compound, space group, system, functional, remark, ²⁹Si isotropic hyperfine coupling constant [MHz], ²⁹Si dipolar hyperfine coupling T (A∥ = a_iso + 2T) [MHz]
disilicon dinitride oxide, No. 36, "substitutional tin impurity at the silicon site (Sn_Si), charge -1, spin 1/2, about C1 symmetry, nucleus: Si with 1 O at 1.62 Å and 3 N at 1.72 to 1.75 Å, 3.02 Å from the atom with the most spin", PBEsol on HSE06 geometries, this charge is never the stable one; the isotropic part lacks core polarization, 10.1, -0.84
α-quartz silica, No. 154, "nitrogen-arsenic pair (N_O–As_Si), charge -1, spin 1/2, about C1 symmetry, nucleus: Si with 4 O at 1.61 to 1.62 Å, 3.14 Å from the atom with the most spin", PBEsol on HSE06 geometries, this charge is never the stable one; the isotropic part lacks core polarization, -29.9, -1.42
c-silicon, -, "zinc-germanium pair (Zn_Si–Ge_Si), charge 0, spin 1, about Cs symmetry, nucleus: Si with 3 Si at 2.33 to 2.35 Å and 1 Zn at 2.44 Å, 3.92 Å from the atom with the most spin, mean of 2 alike", r²SCAN on HSE06 geometries, the ground state is unsure; the isotropic part lacks core polarization, -37.5, -12.2
beta-silicon nitride, -, "oxygen-phosphorus pair (O_i–P_Si), charge 0, spin 1/2, about Cs symmetry, nucleus: Si with 4 N at 1.73 to 1.75 Å, 3.34 Å from the atom with the most spin, mean of 2 alike", DD-PBE0 on HSE06 geometries, the isotropic part lacks core polarization, 2.29, -0.52
3C-silicon carbide, No. 216, "hydrogen-vacancy pair (H_i–V_Si), 3C polytype, charge 0, spin 3/2, about C3v symmetry, nucleus: Si with 4 C at 1.85 to 1.90 Å, 1.85 Å from the atom with the most spin, mean of 3 alike", r²SCAN on HSE06 geometries, a state with opposed spins is lower; not HSE06's ground state; the isotropic part lacks core polarization, 11.1, 0.12
zinc-blende SiGe, No. 216, "vacancy on the silicon sublattice (V_Si), an ordered alloy, charge -1, spin 3/2, about Td symmetry, nucleus: Si with 4 Ge at 2.40 to 2.41 Å, 6.17 Å from the atom with the most spin, mean of 12 alike", PBEsol on HSE06 geometries, the isotropic part lacks core polarization, -3.73, -0.69